When ordered Ge0.75Si0.25 [P3m1] (uniaxial strain ∥ [11-20]: +2.4%) is calculated with DFT-PBEsol, the strain energy Es is 4.913 meV per atom and the uniaxial stress (tension positive) is 3.048 GPa.